Simulation summary

Crystal & Space group & System & Theory & Remark & Result \\
\hline
gaseous Rh(Me-amd)(CO)2 & - & name: dicarbonyl(N,N'-dimethylacetamidinato)rhodium & binary-encounter-Bethe (BEB) theory on G0W0 levels//ωB97X-D3(BJ) & not checked against measurements & k_ion (Maxwellian electrons, k_BT = 2 eV) 1.2e-15 m³/s; k_ion (Maxwellian electrons, k_BT = 3 eV) 7.6e-15 m³/s; k_ion (Maxwellian electrons, k_BT = 5 eV) 4.2e-14 m³/s; k_ion (Maxwellian electrons, k_BT = 10 eV) 2e-13 m³/s \\
hydroxylated monoclinic HfO2(001), with 7.6 bridging OH per nm², after adding 7.6 HF per nm² & - & one impact of a neutral 25 eV Ar atom, incident along the normal, on a line that passes 1.80 Å from H 0.1 Å above the top and 0.96 Å from F 0.9 Å below the top, slab at 0 K & r2SCAN molecular dynamics & the total energy wasn't well conserved; one trajectory, not a mean & total kinetic energy of the atoms remaining at the end of the 330 fs trajectory 7.62 eV; final ΔE_pot (t = 330 fs) 10.59 eV; E_diss (damping into the surrounding solid, end of the 330 fs run) 6.19 eV \\
hexagonal B2 Zr1 & P6/mmm & Si-on-Zr substitution (Si_Zr), rich limits set by the pure elements or spontaneous vacancies, ignoring other compounds & optB86b-vdW on r2SCAN geometries & not checked against measurements; may not be converged with the cell's size & solution energy of Si under Zr-rich conditions, relative to bulk Si 6.03 eV; solution energy of Si under B-rich conditions, relative to bulk Si 2.87 eV \\
amorphous mixed oxide of indium, gallium and zinc in the atomic proportions 5:1:6 & - & O atom (bonded to 2 In and 2 Zn; 2.97 Å from the defect) at an O vacancy holding two H (charge +2; as one H on metal and a hydroxyl; the missing O was bonded to 4 Zn; nearest metals Zn at 1.9 Å, Zn at 1.9 Å, Zn at 2.0 Å, Zn at 2.0 Å and Ga at 3.6 Å) & r2SCAN meta-GGA & such values missed their lab check; a learned potential made the glass & C_Q (e²qQ/h) of ¹⁷O 2.97 MHz; asymmetry parameter of the nuclear quadrupole interaction 0.83 \\
Na substituting for Ta in amorphous Ta₄N & - & mean over sites & PBEsol on r2SCAN geometries & not checked against measurements; a learned potential made the glass & substitutional formation energy referenced to bulk Na and bulk Ta 2.84 eV \\
amorphous Ga-Zn oxide (Ga:Zn = 2:1) & - & Ga atom (neighbours O at 1.87, 1.90, 1.90, 1.94 and 2.03 Å; nearest metal Ga at 2.88 Å), defect-free, quenched sample 8 & r2SCAN ΔSCF & not checked against measurements; a learned potential made the glass & XPS chemical shift ΔE_b of the Ga 2p level relative to its mean in the defect-free film -0.31 eV \\
gaseous SiCl2(PMe3)⁻ & - & doublet, in loosely held pieces, anion of: dichloro(trimethylphosphine)silicon & ωB97X-D3(BJ) & - & Hirshfeld charge on Si -0.23 e; per-atom Cl Hirshfeld charge -0.32 e; Hirshfeld spin density on Si 0.79; Hirshfeld spin population per Cl atom 0.08 \\
amorphous In-Ga-Zn oxide (In:Ga:Zn = 3:1:1) & - & O atom (bonded to 3 In at 2.04 to 2.10 Å), defect-free, quenched sample 6 & HSE06 on r2SCAN geometries & such values missed their lab check; a learned potential made the glass & C_Q (e²qQ/h) of ¹⁷O 5.69 MHz \\
reaction in water in which HO₂⁻ retains its O–O bond while cleaving the Si–O bond of a Si(OSiH₃)(OH)F-OSiH₃ cluster used to model SiO₂ & - & 3 further explicit waters, etchant at 1 mol/L, associative path & B3LYP-D4/C-PCM & this method missed its lab check & free energy rise between the two structures that determine the ωB97M-V barrier (25 °C) 74.5 kJ/mol \\
β-Si₃N₄(0001) with surface group densities of 6.0 nm⁻² for NH₂ and 6.0 nm⁻² for NH & - & etch step (*N)2(*NH)Hf(NH2) + HF(g) → (*N)2(*NH)HfF + NH3(g) (HF replacing NH2; Hf in place of the reacting Si atom; the site also has a dative bond to *NH), 1.50 nm² cell & r2SCAN+rVV10 & - & highest occupied level of the slab relative to the vacuum level before reaction -4.28 eV; lowest unoccupied level of the slab relative to the vacuum level before reaction -0.64 eV; highest occupied energy level of the slab relative to vacuum after the reaction step and removal of any gaseous product -4.54 eV; E_LUMO − E_vac of the slab (after the step, any gaseous product desorbed) -0.71 eV \\
reaction Ta(NH3)Cp(CO)2* → Ta(NH2)Cp(CO)2* + H* on N-terminated ε-TaN(10-11) & - & - & harmonic transition-state theory on optB88-vdW//rev-vdW-DF2 & the same calculation in rev-vdW-DF2 missed its lab check on barriers; a bond is so stretched that an adsorbate may be little more than its pieces; a pose with a barely broken bond is lower & base-10 logarithm of the forward reaction rate constant in s⁻¹ at 200 °C 6.0; base-10 logarithm of the forward reaction rate constant in s⁻¹ at 300 °C 7.1; base-10 logarithm of the forward reaction rate constant in s⁻¹ at 400 °C 7.9 \\
aqueous cleavage of the Si-B bond of SiH2(OH)-BH3⁻ (a cluster model of boron-doped silicon) by HF2⁻ with NH4⁺ & - & 3 further explicit waters, etchant at 1 mol/L, its parts already together, direct path with no adduct & ωB97M-V/SMD//B3LYP-D4 & this method missed its lab check; the change with temperature is unreliable & ΔG‡ at 80 °C (maximum rise in G from the reactants or any prior minimum) 103.3 kJ/mol; log10 k (Eyring, per bond, k in s⁻¹, 80 °C, 1 M preassociated etchant) -2.4 \\